Simulation summary

[r2SCAN+rVV10] GaMe3 adsorbed on Si(100)-(2×1), with one H on each dimer atom, coverage 0.85 × 10¹⁴ cm⁻², molecular state (remark: at best metastable, as a reacted form is lower in r2SCAN+rVV10): shortest bond from adsorbate Ga to surface H = 2.09 Å, largest change in Ga-C bond length on adsorption = 0.011 Å